Computed values

r2SCAN meta-GGA predicts that an O atom (bonded to 1 In, 1 Ga and 1 Zn; 3.18 Å from the defect) at an O vacancy holding one H (charge +1; as H on metal; the missing O was bonded to 1 In, 1 Ga and 2 Zn; nearest metals Zn at 1.9 Å, Zn at 2.0 Å, Ga at 2.9 Å, Ga at 3.0 Å and In at 3.7 Å) in non-crystalline In–Ga–Zn oxide with [In]:[Ga]:[Zn] = 4:2:3 (remark: such values missed their lab check; a learned potential made the glass; includes a lasting rearrangement of the glass) has a NQCC C_Q for ¹⁷O of 5.83 MHz and an electric field gradient asymmetry parameter of 0.26.
r²SCAN-D4/SMD//B3LYP-D4 predicts that the aqueous cleavage of the In-P bond of In(OH)2(H2O)-PH2 (a cluster model of InP) by OH⁻ (3 further explicit waters, etchant at 1 mol/L, hydrolysis) (remark: this method missed its lab check; the metal has fewer neighbors than in many solids, so may react far more easily than its film; the metal may hold too few waters; ωB97M-V's barriers on metals are below measured ones) has a largest free energy barrier at 25 °C measured from the reactants or any preceding minimum of 113.4 kJ/mol and a log10 of the reaction rate per bond in 1/s from the Eyring equation at 25 °C with 1 M etchant of -7.1.
r²SCAN+rVV10 gives pseudomorphic Rh on clean cubic TaN(100) (1 atomic layer) (remark: depends on the slab's thickness, as the crystal is unstable; includes a change of the substrate itself; a soft, vacancy-free slab, unlike the real crystal; the slab's layers can slide, which moves energies by 0.2 eV) a workfunction of 4.42 eV, a d_min(first layer–N_sub) of 2.08 Å, a Bader charge per atom in the first layer of -0.38 e, an absolute Hirshfeld spin moment per atom of the top layer of 0.55 Bohr magnetons and an Ed − EF of the surface layer of -1.88 eV.
rev-vdW-DF2 with HSE06 band edges gives P on Mg's site in rutile MgF2 [P42/mnm] (with the pure elements as reservoirs) (remark: not checked against measurements) a formation energy for EF in the middle of the band gap of 7.29 eV and a defect charge state q (EF at midgap) of 1 e.
one-shot HSE06 on r²SCAN+rVV10 orbitals and geometries gives a freestanding (-111)-oriented monoclinic ZrO2 (P21/c) thin film with a thickness of 5 cation layers (oxygen replaced with nitrogen on both faces, 1 × (3 out, 2 in) per face per 44 Å² cell) (remark: not checked against measurements) a specific surface energy (mean of both faces, relative to the crystal and free NH3 and H2O at 0 K) of 2.83 J/m2, a relative energy ΔE with the bulk m-phase (P21/c) and isolated NH3 and H2O at 0 K as reference states of 782.9 meV per cation, an energy to replace 3 O of the bare film with 2 N, using NH3 and producing H2O (negative if favored) of 4.939 eV and a change in ionization potential relative to the bare film (from the bulk VBM, averaged over both surfaces) of -0.90 eV.
ωB97M-V//ωB97X-D3(BJ) predicts that gaseous RuOF4⁻ (anion of: tetrafluorooxoruthenium) (remark: a ground state's spin is unsure) has a ground-state spin multiplicity (2S + 1) of 2.
rev-vdW-DF2 predicts that Hf3Al2 [P42/mnm, No. 136] has a ΔfH at T = 298 K within the harmonic approximation of -0.322 eV atom⁻¹.
LAK predicts that Pd5SnP [P4/mmm, No. 123] (r2SCAN-optimized geometry) has a ρ₀λ product along a (constant mean free path approximation) of 13.5 ×10⁻¹⁶ Ω m², a (ρ₀λ)_c, constant mean free path of 14.1 ×10⁻¹⁶ Ω m² and a ρ×λ figure of merit (constant mean free path, from the isotropic average of the conductivity tensor) of 13.7 ×10⁻¹⁶ Ω m².
r²SCAN+rVV10 predicts that Ca-doped polar orthorhombic Hf0.5Zr0.5O2 (Pca2₁) with Ca on 3.12% of cation sites and charge-compensating vacancies on 1.56% of O sites ((111) film with εxx = εyy = +3% in the film plane, one Zr16Hf15CaO63 SQS supercell, homogeneous reversal via space group Pbcm, O atoms traversing the cation planes) (remark: not checked against measurements) has a polarization switching barrier of 162.6 meV per formula unit, an energy difference between the reversed and initial states at fixed dopant positions of -2.4 meV per formula unit, a half of the polarisation reversal 2P_s along the c-axis of 73.7 μC/cm2 and an out-of-plane component of the spontaneous polarization (Ps) of 41.4 μC/cm2.
HSE06 on r²SCAN geometries gives a Zn atom (bonded to 5 O at 1.93 to 2.22 Å) in InGaZnO4 in the amorphous state (non-defective cell, melt-quench realization 8) (remark: such values missed their lab check; a learned potential made the glass) a ⁶⁷Zn quadrupole coupling constant (C_Q) of -25.6 MHz.
ωB97M-V//r²SCAN+rVV10 gives ZnEt2 adsorbed on amorphous HfO2 with 6.7 F per nm² (intact molecule, surface coverage 0.84 nm^-2) (remark: not checked against measurements; one small patch, and a learned potential made the glass; the surface is metastable, as it has a lower form; a bond of the surface opens) an adsorption energy (negative if bound) of -1.15 eV.
r2SCAN meta-GGA gives an O atom (bonded to 2 In, 1 Ga and 1 Zn; to 1 In, 1 Ga and 1 Zn without the defect; 2.64 Å from the defect) at interstitial H (charge -1; as H on metal; nearest metals Ga at 1.6 Å, In at 2.2 Å, Zn at 3.2 Å, Zn at 3.3 Å and Zn at 3.3 Å) in non-crystalline In–Ga–Zn oxide with [In]:[Ga]:[Zn] = 3:1:2 (remark: such values missed their lab check; a learned potential made the glass; usually not the lowest form at this charge) a NQCC C_Q for ¹⁷O of 1.49 MHz and an electric field gradient asymmetry parameter of 0.56.
CCSD(T)//ωB97X-D3(BJ) gives the gas-phase dissociative electron attachment e⁻ + SnMe2Br → SnMeBr⁻ + CH3 (remark: not checked against measurements) a thermodynamic threshold energy at 0 K of 0.06 eV.
r2SCAN meta-GGA predicts that an O atom (bonded to 3 In; 3.70 Å from the defect) at an O vacancy (charge +2; the missing O was bonded to 2 In and 1 Zn; nearest metals In at 1.9 Å, Zn at 2.0 Å, In at 2.2 Å, In at 3.0 Å and In at 3.2 Å) in amorphous In-Zn mixed oxide with a molar In-to-Zn ratio of 5:1 (remark: such values missed their lab check; a learned potential made the glass; the structure isn't a minimum in HSE06) has a NQCC C_Q for ¹⁷O of 5.28 MHz and an electric field gradient asymmetry parameter of 0.46.
PBEsol ΔSCF on r²SCAN+rVV10 geometries predicts that a surface Ni atom (bonded to 4 Si, and to Mg of the adsorbate; level with the adsorbate-free surface's top heavy atom) beside intact adsorbed MgCp2 on clean (010)-oriented NiSi surface (Pnma convention, b shorter than a and c) (adsorbate coverage of 0.89 per nm²) (remark: its lab check passed, but had no case like this; the thin slab distorts; the surface is metastable, as it has a lower form; partly dissociated, with a bond stretched by over 18%; at best metastable, as a reacted form is lower) has a ΔBE(Ni 2p3/2) vs. the substrate peak of -0.66 eV.
transition-state theory on r²SCAN+rVV10 gives the etch step (*N)2(*NH)Si(NH2) + HI(g) → (*N)2(*NH)SiI + NH3(g) (HI replacing NH2) on (0001) surface of β-Si3N4 with 6.0 NH2 nm⁻² and 6.0 NH nm⁻² (surface unit cell of 1.50 nm²) (remark: this method missed its lab check on barriers; a higher saddle may lie on the way; the saddle covers only a later part of the step; the saddle may be that of another motion) a log10 of the gas-surface reaction rate per open site in s⁻¹ at 1 Torr and 25 °C, gas phase as the initial state of -11.2, a log10 of the gas-surface reaction rate per open site in s⁻¹ at 1 Torr and 250 °C, gas phase as the initial state of -5.0, a log10 of the gas-surface reaction rate per open site in s⁻¹ at 1 Torr and 600 °C, gas phase as the initial state of -1.7, a log10 of the rate constant of crossing the barrier in s⁻¹ from the start of the path, 25 °C of -19.0, a log10 of the rate constant of crossing the barrier in s⁻¹ from the start of the path, 250 °C of -4.9 and a log10 of the rate constant of crossing the barrier in s⁻¹ from the start of the path, 600 °C of 2.7.
r²SCAN with spin–orbit coupling gives CsCl-type LiAg (remark: not checked against measurements) an areal ballistic conductance for transport normal to the (001) plane of 0.758 ×10¹⁵ S/m², an areal ballistic conductance for transport normal to the (110) plane of 0.733 ×10¹⁵ S/m², an areal ballistic conductance for transport normal to the (111) plane of 0.793 ×10¹⁵ S/m² and a ⟨G/A⟩ in the ballistic limit, averaged over all plane normals of 0.760 ×10¹⁵ S/m².
DFT-LDA gives La-doped polar orthorhombic Hf0.5Zr0.5O2 (Pca2₁) with La on 18.8% of cation sites and charge-compensating vacancies on 4.69% of O sites (fully relaxed Hf13Zr13La6O61 supercell, one special quasi-random structure) a direction-averaged clamped-strain static permittivity of 25.0, a static k value along the long a-axis at fixed strain of 24.2, a static dielectric constant along b at fixed strain of 25.2 and a static relative permittivity εr along the polar c-axis at constant strain of 25.7.
ωB97X-D3(BJ) gives gaseous RuHCl⁻ (quartet, anion of: chlorohydridoruthenium) a ZPE correction of 0.148 eV.
LAK + Boltzmann transport with a constant relaxation time predicts that MgCu2-type ScNi2 (r2SCAN-optimized geometry) (remark: the same calculation in r2SCAN missed its lab check on Hall coefficients for a constant mean free path) has an ordinary RH at 295 K (low-field limit, negative if electron-like) of 3.19 ×10⁻¹⁰ m³/C.
DFT-LDA predicts that (Li, B)-codoped w-ZnO with Li on 16.7% and B on 16.7% of cation sites (fully relaxed Zn32Li8B8O48 supercell, one special quasi-random structure) (remark: not checked against measurements) has a piezoelectrically stiffened longitudinal sound velocity along the c axis of 5.87 km s⁻¹.
r²SCAN+rVV10 with PBEsol's Born charges and ε∞ gives perovskite-phase SrTiO3 with Ba occupying 1 of the Sr sites in 4 formula units ((111) film clamped to the lattice of SrRuO3, space group Pm, pseudocubic axes a ≤ b ≤ c, single domain at 0 K and fixed strain) (remark: this method missed its lab check; functionals disagree over twofold along one direction; functionals disagree on how polar it is; for one orientation of the dopants; the cell is polar, so this may be a frozen ferroelectric's response; omits the quantum motion that keeps real SrTiO3 non-polar) an isotropic average of the static dielectric tensor of 220, a static relative permittivity along the film normal of 137, a static dielectric constant along a of 281, a b-axis static dielectric constant of 190 and a zero-frequency relative permittivity for E ∥ c of 190.
ωB97M-V/SMD//B3LYP-D4 predicts that the first intermediate in the aqueous cleavage of the Si-N bond of Si(SiH3)(NH2)2-NHSiH3 (a cluster model of silicon-rich nitride) by H3PO4 (3 further explicit waters, etchant at 1 mol/L, associative path; at this point: adduct) has a Wiberg bond index of the Si–N bond to the leaving group of 0.81, a charge of the central Si in Knizia's intrinsic atomic orbital scheme of 1.37 e, an IAO partial charge of the leaving nitrogen atom of -1.17 e and a Wiberg bond index of the newly formed Si–O bond of 0.66.
ωB97M-V//ωB97X-D3(BJ) predicts that the gas-phase dissociation Ir(CNMe)⁺ → Ir + CNMe⁺ (CNMe: methyl isocyanide) (remark: not checked against measurements) has a ΔE_diss(0 K) of 6.81 eV.
r²SCAN+rVV10 predicts that anatase TiO2 with 2 Y for Ti and 1 W for Ti in 8 formula units (lowest arrangement found, stress-free, space group P1) (remark: not checked against measurements; the anatase cell is partly reconstructed) has a proportion of the valence band edge derived from oxygen states of 0.94 and a Ti character of the CBM of 0.93.
ωB97M-V/SMD//B3LYP-D4 predicts that the first transition structure for H3O⁺-assisted scission of the Sc-O bond of Sc(OH)F(H2O)-OSc(OH)2(H2O), a molecular model of Sc2O3, by HF in water (3 further explicit waters, etchant at 1 mol/L, its parts already together, a path on which the metal first binds the new group; at this point: Sc-F forms) has a Wiberg bond index of the Sc–O bond to the leaving group of 0.50, a charge of the central Sc in Knizia's intrinsic atomic orbital scheme of 1.47 e, an IAO partial charge of the leaving oxygen atom of -0.81 e and a Wiberg index for the partially formed Sc-F bond of 0.07.
LAK on r²SCAN geometries predicts that an O atom (bonded to 4 In at 2.11 to 2.27 Å) in amorphous In-Zn mixed oxide with a molar In-to-Zn ratio of 1:1 (non-defective cell, melt-quench realization 4) (remark: such values missed their lab check; a learned potential made the glass) has a NQCC C_Q for ¹⁷O of 0.94 MHz.
HSE06 hybrid DFT predicts that a vacant N site near the interface of Si3N4 on both polar faces of GaN (depth 6.0 Å in GaN, interface 2 = N-polar (000-1) GaN meeting Si3N4, 4 Ga nearest neighbours) (remark: one site in one model; a metastable level; this method missed its lab check) has an ε_vert(+2→+1) − E_VBM(GaN) of 1.21 eV, a structural relaxation energy after vertical charging, q = +2 to q = +1 of 0.91 eV and a mass-weighted structural difference between the equilibrium geometries in charge states +2 and +1 of 3.5 amu^½ Å.
HSE06 on r²SCAN+rVV10 geometries gives antipolar orthorhombic (Pbca) Hf0.5Zr0.5O2 with Ti on 6.25% of the cation sites (clamped to the polar phase's (111) plane at +1% biaxial strain, in its own lowest orientation, one quasi-random Hf15Zr15Ti2O64 cell) (remark: not checked against measurements) an energy above the polar Pca2_1 film of 4.4 meV per formula unit.
r²SCAN+rVV10 predicts that the reaction Si-O + HBr → Si-Br + H-O of one molecule with one Si-O bond in amorphous organosilicate dielectric (SiCOH) with a CH2 bridge fraction of 0.25 (model composition Si32C16O48H32) (pre-reactive complex for attack on Si with 3 O and 1 C neighbours, at one 1.64 Å bond chosen for a low-lying transition state, the departing O joined to 2 Si at 135° to the bond) (remark: the glass is a bond-switching model) has a Si···O separation of the attacked centre and the leaving atom of 1.63 Å, an internuclear distance r between the attacked silicon and the bromine of the attacking molecule of 4.09 Å, a distance between the Br of the molecule and the transferred H of 1.44 Å and a distance between the leaving O and the transferred H of 3.32 Å.
harmonic transition-state theory on r²SCAN+rVV10//rev-vdW-DF2 predicts that the decomposition HCHO* → HCO* + H* over Si-terminated IrSi(011), indexed with b < a < c (remark: the same calculation in rev-vdW-DF2 missed its lab check on barriers) has a log10 of the forward rate constant in s⁻¹ at 200 °C of 6.4, a log10 of the forward rate constant in s⁻¹ at 300 °C of 7.6, a log10 of the forward rate constant in s⁻¹ at 400 °C of 8.4, a common logarithm of the rate constant of the back reaction in s⁻¹ per site, at 300 °C and unit coverages of 7.0 and a log10 of the reactive uptake coefficient per gas-surface collision at T = 300 °C of 0.0.
ωB97M-V//ωB97X-D3(BJ) predicts that the gas-phase dissociative electron attachment e⁻ + Hf(NMe2)3(OiPr) → Hf(NMe2)2(OiPr)⁻ + NMe2 (remark: not checked against measurements) has a thermodynamic threshold energy at 0 K of 3.91 eV.